compound & symmetry & functional & longitudinal wave speed cL in a polycrystal [km/s] & polycrystalline shear wave velocity [km/s] & Debye temperature ΘD from the average sound velocity [K] \\
\hline
GaAl3InBAs6 & Cm & PET-OMat-S+D3(BJ) (machine-learned potential) & 5.190 & 2.869 & 339.5 \\
HfTa3Pd2Sb6 & Fmm2 & PBEsol & 4.259 & 2.147 & 262.8 \\
Al2AsP & C222 & PBEsol & 6.655 & 3.721 & 442.8 \\
Al4As3Sb & Amm2 & PBEsol & 5.439 & 3.059 & 349.6 \\
RuAgZn2 & Fm-3m, cubic & PET-MAD-S 1.6 (machine-learned potential) & 4.622 & 2.287 & 316.2 \\
Nb6IrRh & Pm-3 & PBEsol & 5.846 & 3.071 & 400.4 \\
ordered Ta0.5Nb0.5Te & P-62m, hexagonal & HSE06 & 4.820 & 2.690 & 323.0 \\
K2Na2Mg3ZnP4 & Fmm2 & HSE06 & 4.975 & 2.879 & 335.6 \\
RhCu & Amm2, orthorhombic & PBEsol & 5.392 & 2.568 & 369.5 \\
GaScAl2N4 & Cm & PBEsol & 9.372 & 5.553 & 869.6 \\
LiZrIrSi & F-43m, cubic & PET-MAD-S 1.6 (machine-learned potential) & 5.125 & 2.663 & 360.7 \\
Na2VI3F & Immm, orthorhombic & PBEsol & 3.168 & 1.566 & 173.5 \\
Sr8BaLaZn2 & I4/mmm & PBEsol & 2.763 & 1.589 & 151.4 \\
Sc2CuRh3Si4 & C222 & PBEsol & 6.442 & 3.394 & 458.2 \\
Sc6Al2CO & Fm-3m & SevenNet-0 (machine-learned potential) & 6.704 & 3.522 & 450.4 \\
Au4In7Sn & P-43m, cubic & PET-OMAD-S (machine-learned potential) & 2.923 & 1.167 & 137.5 \\
CaNi2PtAl2 & Cmmm, orthorhombic & GAM & 5.433 & 3.198 & 418.0 \\
VIrGe & F-43m, cubic & PET-OMat-S (machine-learned potential) & 5.028 & 2.289 & 300.9 \\
InAlGaAs2Sb & Cm & PBEsol & 4.370 & 2.424 & 269.4 \\
VFe2ScN & P4/mmm, tetragonal & PBEsol & 6.878 & 3.730 & 550.4 \\
MgPt6Cu & Fm-3m, cubic & PBEsol & 4.425 & 2.209 & 302.1 \\
Zn6ZrO8 & Fm-3m, cubic & MACE-MPA-0 (machine-learned potential) & 5.679 & 2.705 & 404.1 \\
LiMgHgAs & F-43m, cubic & PBEsol & 3.586 & 1.936 & 242.4 \\
GaAl3P3Sb & Amm2, orthorhombic & BEEF-vdW & 6.216 & 3.596 & 417.8 \\